WC gives ordered PbSe$_{0.5}$S$_{0.25}$Te$_{0.25}$ in Cmmm, no. 65 (remark: doubtful: it includes the strain energy of another functional's geometry) a ΔH$_{mix}$ relative to Pb$_4$Se$_3$Te (Cmmm) and Pb$_4$S$_3$Te (Cmmm) of -8.325 meV atom⁻¹.